SevenNet-0+D3(BJ) (machine-learned potential) run on InGa2P3 (P3m1), Cd substituting for Ga (site 1 of 2), 1 in 8 finished: substitution energy = 1.04 eV
optB88-vdW run on ordered PbS0.5Se0.5 (R-3m, #166), I substitutional on Se (I_{Se}), 1 out of 7 (remark: doubtful) finished: substitution energy = -0.18 eV